DFT results

Crystal  System  Method  Remark  Result
4-layer stack of BN in Ab Ca Ac Ca stacking  sites lettered from the bottom, anions in capitals  HSE06 on r²SCAN+rVV10 geometries  not checked against measurements  V_2 − V_1 (mean electrostatic potential at each layer's atoms, layers numbered from the bottom) -88.0 mV; V_3 − V_2 (mean electrostatic potential at each layer's atoms, layers numbered from the bottom) -1.5 mV; V_4 − V_3 (mean electrostatic potential at each layer's atoms, layers numbered from the bottom) -22.1 mV
4-monolayer-thick MoS2 nanosheet in an AbA-BcB-AbA-BaB arrangement  sites lettered from the bottom, anions in capitals  HSE06 on r²SCAN+rVV10 geometries  not checked against measurements  V_2 − V_1 (mean electrostatic potential at each layer's atoms, layers numbered from the bottom) -42.4 mV; V_3 − V_2 (mean electrostatic potential at each layer's atoms, layers numbered from the bottom) 49.7 mV; V_4 − V_3 (mean electrostatic potential at each layer's atoms, layers numbered from the bottom) -6.7 mV
3-monolayer-thick WSe2 film stacked AbA/BcB/AbA  sites lettered from the bottom, anions in capitals  rev-vdW-DF2 with spin-orbit coupling  not checked against measurements  V_2 − V_1 (mean electrostatic potential at each layer's atoms, layers numbered from the bottom) -40.3 mV; V_3 − V_2 (mean electrostatic potential at each layer's atoms, layers numbered from the bottom) 40.3 mV
5-layer WS2 slab with the stacking sequence AbA-CaC-AcA-CbC-BcB  sites lettered from the bottom, anions in capitals  rev-vdW-DF2 with spin-orbit coupling  not checked against measurements  V_2 − V_1 (mean electrostatic potential at each layer's atoms, layers numbered from the bottom) 67.7 mV; V_3 − V_2 (mean electrostatic potential at each layer's atoms, layers numbered from the bottom) 0.1 mV; V_4 − V_3 (mean electrostatic potential at each layer's atoms, layers numbered from the bottom) -60.2 mV; V_5 − V_4 (mean electrostatic potential at each layer's atoms, layers numbered from the bottom) -9.0 mV